1. Al4Cu7Zr4 (space group P-43m): r2SCAN density 6.54 g/cm³, cohesive energy 4.68 eV/atom, states at Fermi level 0.344 per eV per atom
2. Mg3Pd13Sb2 (space group I4/mmm): r2SCAN density 9.45 g/cm³, energy above competing phases 73 meV/atom, cohesive energy 3.96 eV/atom, states at Fermi level 0.33 per eV per atom
3. Ge3V5 (space group I4/mcm): r2SCAN density 7.09 g/cm³, energy above competing phases -35 meV/atom, cohesive energy 4.80 eV/atom, states at Fermi level 0.34 per eV per atom
4. NiSbY (space group F-43m): r²SCAN+rVV10 density 7.13 g/cm³, energy above competing phases -60 meV/atom, cohesive energy 5.01 eV/atom
5. FITeTh (space group P21/m): r²SCAN+D4 density 6.73 g/cm³, energy above competing phases 50 meV/atom
6. Hf2ZrBe4H (space group Imm2): r2SCAN density 7.75 g/cm³, cohesive energy 4.73 eV/atom, states at Fermi level 0.536 per eV per atom
7. AgAtO2Sr2 (space group R-3m): r2SCAN density 5.68 g/cm³, energy above competing phases 92 meV/atom
8. CsZrRh5As2 (space group P4/mmm): PBE density 7.99 g/cm³, energy above competing phases 34 meV/atom, cohesive energy 5.23 eV/atom, states at Fermi level 0.65 per eV per atom
9. Al2F3H3 (space group R-3): r2SCAN density 2.44 g/cm³, energy above competing phases 23 meV/atom, cohesive energy 4.05 eV/atom
10. AlLi2Pt (space group F-43m): r²SCAN+rVV10 density 7.27 g/cm³, energy above competing phases -19 meV/atom, cohesive energy 3.97 eV/atom, states at Fermi level 0.33 per eV per atom
11. BeCN2 (space group Cmc21): r²SCAN+rVV10 density 2.72 g/cm³, energy above competing phases -106 meV/atom, cohesive energy 5.94 eV/atom
12. spinel CdGa2O4 (space group Fd-3m): r2SCAN density 6.57 g/cm³, energy above competing phases -12 meV/atom, cohesive energy 4.45 eV/atom; vs measured: density 6.62 g/cm³ (spinel, X-ray density)
13. CsPt (space group Cmcm): PBE density 7.17 g/cm³, energy above competing phases -35 meV/atom, cohesive energy 3.19 eV/atom, states at Fermi level 0.65 per eV per atom
14. Ge2PbRh3 (space group P6/mmm): r2SCAN density 10.42 g/cm³, energy above competing phases 65 meV/atom, cohesive energy 4.87 eV/atom, states at Fermi level 0.33 per eV per atom
15. Sr3CdF8 (space group Pm-3m): r²SCAN+rVV10 density 4.82 g/cm³, energy above competing phases 20 meV/atom, cohesive energy 5.01 eV/atom
16. LiNiP (space group P4/nmm): r²SCAN+rVV10 density 4.08 g/cm³, cohesive energy 4.00 eV/atom, states at Fermi level 0.64 per eV per atom
17. Ba3O5SeY2 (space group P4/mmm): r2SCAN density 5.56 g/cm³, energy above competing phases 25 meV/atom, cohesive energy 6.02 eV/atom
18. lithium niobite (LiNbO2): r2SCAN density 5.75 g/cm³, energy above competing phases -116 meV/atom, cohesive energy 6.03 eV/atom
19. Ir3Zn (space group Pmmn): r2SCAN density 18.98 g/cm³, energy above competing phases 119 meV/atom, cohesive energy 5.71 eV/atom, states at Fermi level 0.71 per eV per atom
20. B6DyNi12 (space group R-3m): r2SCAN density 8.28 g/cm³, energy above competing phases -28 meV/atom, states at Fermi level 0.47 per eV per atom
21. CsRhPtPb2 (space group I-4m2): PBE density 9.14 g/cm³, energy above competing phases 30 meV/atom, cohesive energy 3.74 eV/atom, states at Fermi level 0.29 per eV per atom
22. c-BP: r²SCAN+rVV10 density 2.98 g/cm³, energy above competing phases -305 meV/atom, cohesive energy 5.42 eV/atom; vs measured: density 2.97 g/cm³ (sphalerite, theoretical (X-ray) density), cohesive energy 5.04 eV per atom (heats of formation)
23. TlZn2TaO6 (space group R3): r²SCAN+rVV10 density 8.75 g/cm³, energy above competing phases 41 meV/atom, cohesive energy 5.07 eV/atom
24. K2S3Ti (space group C2/c): r²SCAN+rVV10 density 2.37 g/cm³, energy above competing phases -37 meV/atom, cohesive energy 4.27 eV/atom